Computed values

At the PBEsol level, Pt on Ir's site at the 1/2⟨110⟩ 60° dislocation in iridium (space group Fm-3m) (b = 1/2⟨110⟩, ξ ∥ ⟨110⟩, (111) glide plane, defect repeated periodically every 8.1 Å along the line) shows a shortest interatomic distance to Pt at the core of 2.64 angstrom, a Loewdin partial charge of the platinum atom at the dislocation core of 0.25 e, a lowest-energy site to core center distance of 4.2 angstrom and a percentage excess in Voronoi volume at its preferred site in the pristine core of 8.2 %.